First-principles data

r²SCAN with independent particles and HSE06's gap, at 589 nm run on GaScO₃ (No. 12), gap: HSE06, wavelength: 589, thickness: 500 finished: index of refraction at λ = 589 nm (if hν is below the direct bandgap) = 1.92, birefringence Δn at 589 nm for a photon energy below the direct gap = 0.069
r²SCAN with independent particles and HSE06's gap, at 589 nm run on carlfriesite (CaTe₃O₈), gap: HSE06, wavelength: 589, thickness: 500 finished: index of refraction at λ = 589 nm (if hν is below the direct bandgap) = 2.17, birefringence Δn at 589 nm for a photon energy below the direct gap = 0.184
r²SCAN with independent particles and HSE06's gap, at 589 nm run on Nb₂Hg₂O₇ (No. 227), gap: HSE06, wavelength: 589, thickness: 500 finished: index of refraction at λ = 589 nm (if hν is below the direct bandgap) = 2.57, birefringence Δn at 589 nm for a photon energy below the direct gap = 0.000
r²SCAN with independent particles and r²SCAN0's gap, at 589 nm run on lanthanum oxyorthosilicate (La₂SiO₅) (No. 14), gap: own, wavelength: 589, thickness: 500 finished: index of refraction at λ = 589 nm (if hν is below the direct bandgap) = 1.821, birefringence Δn at 589 nm for a photon energy below the direct gap = 0.027
r²SCAN with independent particles and r²SCAN+rVV10's gap, at 589 nm run on DyAlCO (P63mc), gap: own, wavelength: 589, thickness: 500 (remark: 4f levels left out) finished: index of refraction at λ = 589 nm (if hν is below the direct bandgap) = 2.97, birefringence Δn at 589 nm for a photon energy below the direct gap = 0.386
r²SCAN+rVV10 with independent particles and HSE06's gap, at 589 nm run on CaGa2Si2O8 (P-1), gap: HSE06, wavelength: 589, thickness: 500 finished: index of refraction at λ = 589 nm (if hν is below the direct bandgap) = 1.64, birefringence Δn at 589 nm for a photon energy below the direct gap = 0.026
r²SCAN with independent particles and r²SCAN0's gap, at 589 nm run on YHfF7 (P21), gap: own, wavelength: 589, thickness: 500 finished: index of refraction at λ = 589 nm (if hν is below the direct bandgap) = 1.446, birefringence Δn at 589 nm for a photon energy below the direct gap = 0.012
r²SCAN+U with independent particles and HSE06's gap, at 589 nm run on CuZnW2O8 (P1), gap: HSE06, wavelength: 589, thickness: 100 finished: index of refraction at λ = 589 nm (if hν is below the direct bandgap) = 2.20, birefringence Δn at 589 nm for a photon energy below the direct gap = 0.195
r²SCAN with independent particles and HSE06's gap, at 589 nm run on BaTi6O13 (P-1), gap: HSE06, wavelength: 589, thickness: 500 finished: index of refraction at λ = 589 nm (if hν is below the direct bandgap) = 2.341, birefringence Δn at 589 nm for a photon energy below the direct gap = 0.061
r²SCAN+U with independent particles and HSE06's gap, at 589 nm run on pyrochlore In₂Mn₂O₇, gap: HSE06, wavelength: 589, thickness: 200 finished: index of refraction at λ = 589 nm (if hν is below the direct bandgap) = 2.61, birefringence Δn at 589 nm for a photon energy below the direct gap = 0.000
r²SCAN with independent particles and HSE06's gap, at 589 nm run on Cs3AlO3 (P21/c), gap: HSE06, wavelength: 589, thickness: 500 finished: index of refraction at λ = 589 nm (if hν is below the direct bandgap) = 1.789, birefringence Δn at 589 nm for a photon energy below the direct gap = 0.037
r²SCAN with independent particles and r²SCANh's gap, at 589 nm run on TiGeO₄ (No. 65), gap: own, wavelength: 589, thickness: 500 finished: index of refraction at λ = 589 nm (if hν is below the direct bandgap) = 2.306, birefringence Δn at 589 nm for a photon energy below the direct gap = 0.172
r²SCAN with independent particles and HSE06's gap, at 589 nm run on strontium yttrium niobate (Sr₂YNbO₆) (No. 14), gap: HSE06, wavelength: 589, thickness: 500 finished: index of refraction at λ = 589 nm (if hν is below the direct bandgap) = 2.046, birefringence Δn at 589 nm for a photon energy below the direct gap = 0.011
r²SCAN with independent particles and HSE06's gap, at 589 nm run on SnTiO₄ (No. 65), gap: HSE06, wavelength: 589, thickness: 500 finished: index of refraction at λ = 589 nm (if hν is below the direct bandgap) = 2.222, birefringence Δn at 589 nm for a photon energy below the direct gap = 0.209
r²SCAN with independent particles and HSE06's gap, at 589 nm run on Cd4BeS5 (I-4), gap: HSE06, wavelength: 589, thickness: 30 finished: index of refraction at λ = 589 nm (if hν is below the direct bandgap) = 2.43, birefringence Δn at 589 nm for a photon energy below the direct gap = 0.009
r²SCAN with independent particles and HSE06's gap, at 589 nm run on SnBaGe₃O₉ (No. 188), gap: HSE06, wavelength: 589, thickness: 500 finished: index of refraction at λ = 589 nm (if hν is below the direct bandgap) = 1.719, birefringence Δn at 589 nm for a photon energy below the direct gap = 0.003